{"compound": "the aqueous cleavage of the Si-N bond of Si(NHSiH3)2(NH2)-NHSiH3 (a cluster model of silicon nitride) by HF2⁻", "system": "3 further explicit waters, etchant at 1 mol/L, associative path", "method": "LC-ωPBE-D3(BJ)/SMD//B3LYP-D4", "remark": "this method missed its lab check; in ωB97M-V/SMD it lies below a neighboring minimum, so is no barrier from that side", "free energy at 25 °C of the second activated complex (2 hydrogen transfers) relative to the sum of the individual reactant free energies [kJ mol⁻¹]": 44.4}
{"compound": "amorphous Si3N4 with 4.3 NH2 and 4.3 NH per nm²", "system": "gain peak (mostly the antisymmetric deformation of CH3 bonded to N) in the infrared difference spectrum (after less before, reacting groups only, field normal to the surface, 20 cm-1 line width) of the step N-H* + Hf(NMe2)4 → N-Hf(NMe2)3* + HNMe2, 1.2 nm² cell", "method": "r2SCAN+rVV10", "remark": "such values missed their lab check in r2SCAN+rVV10; one small patch, and a learned potential made the glass; the product may have lower forms", "harmonic wavenumber [cm^-1]": 1504}